Computed values

When Cd3 S2 Se1 (No. 36) is calculated with GW (G0W0 from HSE06), the computed minimum direct band gap is 2.315 eV.
We ran DFT-r2SCAN on L12 TiRh3 and found that its lowest zone-centre optic mode frequency (negative when imaginary) is 166.3 cm^-1, its λ_e-ph is 0.419 and its electron mean free path (EMFP) at room temperature is 7.107 nm.
When K3RbAg2Bi2 (Pm) is calculated with DFT-PBEsol, the isotropic aggregate V_S is 1.293 km s⁻¹ and the Debye characteristic temperature from elastic data is 130.6 K.
When 2H-SnS2 (at 3 GPa) is calculated with r²SCAN+D3(BJ), the cell volume per atom is 21.2 A^3/atom.
When Ir4 Sr1 Y1 (No. 216) is calculated with N12-SX, the DOS within ~0.2 eV of E_F is 0.632 states/eV per atom.
When Br4 Hg1 Ti2 (No. 12) is calculated with DFT-r2SCAN (remark: doubtful: the gap is so narrow that the bands may be inverted), the directional harmonic mean hole mass ⟨1/m_h*⟩⁻¹ is 1.587 m0.
We ran optPBE-vdW on Ir1 Nb1 Si2 (No. 26) and found that its cell volume per atom is 15.0 A^3/atom.
When Ca3SrTaNbO9 (P3m1) is calculated with HISS, the computed band gap E_g is 5.30 eV.